Calculated properties

We ran rev-vdW-DF2 on IrHF$_5$(ads) → IrF$_5$(ads) + H(ads) on the Ir(111) surface and found that its d$_{TS}$(Ir-H), breaking bond is 2.07 angstrom, its magnitude of the imaginary frequency at the transition state in the rigid-slab approximation is 518 1/cm, its net charge on the adsorbate at the saddle point (Bader partitioning) is -0.92 e and its ZPE(TS) − ZPE(reactant state) is -0.08 eV.